DFT results

Calculations on a Si atom (bonded to 4 Si at 2.36 to 2.51 Å; 4.2 Å from the defect's centre; 8.1 Å into the Si from the other interface) at interstitial H (charge -1; 8.1 Å into the Si from the interface) in a stack of Si(001)–Si$_3$N$_4$ interface with HSE06 ΔSCF (remark: atoms' shifts narrowly missed their lab check; one small model of the interface; the frozen core made Si's shifts 12% too large in test molecules) yield a core-level Si 2p binding-energy shift (relative to the same atom without the defect) of -0.72 eV. Calculations on an ordered monolayer of the thiol C12H26S (R-SH → RS* + ½ H2, R = dodecyl) on adsorbate-free Ti(0001) surface with BEEF-vdW on rev-vdW-DF2 geometries (remark: this kind of calculation missed its lab check; r2SCAN+rVV10's magnetism here may be an artefact; at one density or more, without spin, though the layer may be magnetic) yield a packing density with the lowest energy per molecule (out of 3.85, 4.49 and 5.39) of 4.49 molecules/nm².